First-principles data

crystal	functional	nearest Ir neighbor distance in the transition-state geometry of the most favorable hop [angstrom]	height above the topmost atom of the clean surface at the saddle point of the lowest-barrier hop [angstrom]	Bader charge at the transition state of the lowest-barrier hop [e]	unsigned Hirshfeld spin moment of the adatom in the transition state for the easiest hop [μ_B]
single Ir adatom on Ir(110)-(1×2), with missing rows	r²SCAN+rVV10	2.39	0.04	-0.01	0.42